Calculated properties

[r2SCAN meta-GGA] amorphous In-Zn oxide (In:Zn = 2:1), O atom (bonded to 4 In and 1 Zn; 3.48 Å from the defect) at interstitial H (charge +1; as a hydroxyl; nearest metals In at 2.6 Å, In at 2.6 Å, In at 2.6 Å, In at 2.7 Å and Zn at 2.8 Å) (remark: not checked against measurements; a learned potential made the glass; includes a lasting rearrangement of the glass; without the cell's charged background, about 0.2 eV higher per unit of positive charge; with the core hole its sign may differ): initial-state contribution to the O 1s binding energy shift from the average over O atoms in the defect-free film = 0.22 eV, initial-state oxygen 1s core-electron binding energy minus that of the same atom without the defect = 0.15 eV